r²SCAN gives Sr2Pd3AlSi4 (P-4m2) a field gradient Vzz (Sr) of 2.98 ×10²¹ V/m², a field gradient's asymmetry (Sr) of 0.42, a quadrupole coupling size (Sr) of 22.0 MHz, a highest NQR line (Sr) of 3.62 MHz, a field gradient Vzz (Al) of -1.28 ×10²¹ V/m² and a field gradient's asymmetry (Al) of 0.00.
r²SCAN gives Mg5IrAu (P4/mmm) a plasma frequency of 5.73 eV, a rms Fermi velocity of 8.46 ×10⁵ m/s, a resistivity times mean free path of 13.5 ×10⁻¹⁶ Ω m², a lowest plasma frequency of 5.25 eV, a highest plasma frequency of 5.96 eV and a resistivity times mean free path along best axis of 12.5 ×10⁻¹⁶ Ω m².
r2SCAN+U shifted to the HSE06 gap predicts that Tl3Cd2NiF9 (P-3m1) has a refractive index at long wavelengths of 1.79, an electronic permittivity of 3.20, a refractive index at 589 nm of 1.82, a birefringence at long wavelengths of 0.001, a birefringence at 589 nm of 0.001 and a Abbe number of 33.
r2SCAN+U gives NiRuSbO6 (P-31c) a sizes of spin moments (with spin-orbit coupling, Ni) of 1.72 μB and a sizes of spin moments (with spin-orbit coupling, Ru) of 1.48 μB.
r²SCAN gives NiMn2S4 (Fd-3m) a formation energy of -0.82 eV/atom.
r2SCAN+U predicts that Zn2FeWO6 (P1) has an energy above hull of 64 meV/atom and a density of 7.11 g/cm³.
r²SCAN predicts that PbC4N6 (Pnma) has a mean Bader charge (Pb) of 1.53 e, a mean Bader charge (C) of 1.79 e and a mean Bader charge (N) of -1.45 e.
r²SCAN gives LuIrZn4 (F-43m) a mean Bader charge (Lu) of 1.63 e, a mean Bader charge (Ir) of -1.35 e and a mean Bader charge (Zn) of -0.07 e.